{"compound": "non-crystalline Al₂O₃ carrying 7.2 OH per nm² of surface", "system": "intact adsorbed Si(nPr)Cl3, coverage 0.90 per nm²", "method": "r²SCAN on r²SCAN+rVV10 geometries", "remark": "one small patch, and a learned potential made the glass; the surface is metastable, as it has a lower form; at best metastable, as a reacted form is lower; a bond of the surface opens", "shift of the vacuum level by the adsorbate (relative to the adsorbate-free surface) [eV]": 0.35}
{"compound": "wurtzite AlN with Zn on 8.33% of the cation sites and Hf on 8.33% of the cation sites", "system": "(0001) film at +2% biaxial strain, one quasi-random Al40Zn4Hf4N48 cell, single domain", "method": "r²SCAN+rVV10", "remark": "this method missed its lab check", "piezoelectric constant d33,f of a clamped film (along its normal) [pm/V]": 8.30}
{"compound": "bare NiSi (010) substrate (Pnma axes, b < a, c)", "system": "O atom (bonded to C) of intact adsorbed CO, coverage 0.89 per nm²", "method": "r²SCAN+rVV10", "remark": "the thin slab distorts; the surface is metastable, as it has a lower form", "bond length O-C [Å]": 1.14, "height above the adsorbate-free surface's top heavy atom [Å]": 3.0}
{"compound": "single Cu adatom on a pseudomorphic Co monolayer on Cu(111)", "method": "transition-state theory on RPBE with PBEsol's prefactor", "remark": "not checked against measurements; the added element's arrangement is assumed; only a scale, as the barrier is under 3 kT", "rate per path of hopping in the easiest direction (25 °C) [s⁻¹]": 2.9e+11, "rate per path of hopping in the easiest direction (100 °C) [s⁻¹]": 4.3e+11, "rate per path of hopping in the easiest direction (250 °C) [s⁻¹]": 6.7e+11, "rate per path of hopping in the easiest direction (400 °C) [s⁻¹]": 8.6e+11}
{"compound": "gas-phase dissociation EtCOMe⁺ → CH3CH2CO⁺ + CH3", "system": "parent molecule: 2-butanone", "method": "ωB97M-V//ωB97X-D3(BJ)", "remark": "not checked against measurements", "dissociation energy at 0 K [eV]": 0.93}
{"compound": "aqueous species LaF₄(OH)²⁻", "system": "trigonal bipyramidal, singlet", "method": "B3LYP-D4/C-PCM with no outer waters", "highest harmonic wavenumber [cm-1]": 3815}
{"compound": "first transition state in the aqueous cleavage of the Si-O bond of Si(OSiH3)2F-OSiH3 (a cluster model of SiO2) by HO2⁻ (keeping its O-O bond)", "system": "3 further explicit waters, etchant at 1 mol/L, associative path; at this point: Si-O forms", "method": "B3LYP-D4/C-PCM", "Si-O distance (bond to the leaving group) [Å]": 1.616, "magnitude of the imaginary frequency [cm-1]": 55, "Si-O distance (forming bond) [Å]": 2.533, "angle between the forming bond and the bond to the leaving group [degrees]": 78}
{"compound": "molybdenum mononitride", "space_group": "Pnma, no. 62", "system": "Cu diffusion via vacancies, on Mo's site, paired with a vacancy of Mo, axes b < c < a, rich limits set by the pure elements or spontaneous vacancies, ignoring other compounds", "method": "RPBE on r²SCAN geometries", "remark": "the same calculation in r2SCAN missed its lab check; the perfect host can distort, which makes this less sure; a structure wasn't relaxed in its final electronic state; diffusion in real samples may be far faster", "activation energy of diffusion with equilibrium vacancies (Mo-rich) [eV]": 2.79, "activation energy of diffusion with equilibrium vacancies (N-rich) [eV]": 2.35}